According to HSE06, BaCd4La [F-43m] has a formation energy from the elements of -0.31 eV per atom. According to WC, Cu3In2RhO6 [C2/m] (remark: doubtful: it includes the strain energy of another functional's geometry) has a formation energy from the elements of -1.04 eV per atom. At the LDA level, BiGaO3 [Cm] shows a formation energy from the elements of -1.68 eV per atom. According to SevenNet-0 (machine-learned potential), Rh3CuAl4 [P4/mmm] has a formation energy from the elements of -0.90 eV per atom. According to PBEsol, Ta5Al [Cmmm] has a formation energy from the elements of -0.06 eV per atom. At the PBEsol level, Ca3SbBr3 [Pm-3m] shows a formation energy from the elements of -1.79 eV per atom. At the LDA level, Y2S [P4/nmm] shows a formation energy from the elements of -1.49 eV per atom. At the LAK level, Sr2AuN [R-3m] (remark: doubtful: it includes the strain energy of another functional's geometry) shows a formation energy from the elements of -0.84 eV per atom. At the vdW-DF2 level, BaAg2SiTe3Se [Cm] shows a formation energy from the elements of -0.61 eV per atom. At the LDA level, K2LaBiSe4 [P2/m] (remark: doubtful: it includes the strain energy of another functional's geometry) shows a formation energy from the elements of -1.29 eV per atom. At the PBEsol level, GaAl2N2P [Cm] shows a formation energy from the elements of -0.78 eV per atom. According to r2SCAN, Pb2MnO3 [Immm] (remark: not the ground state) has a formation energy from the elements of -1.28 eV per atom.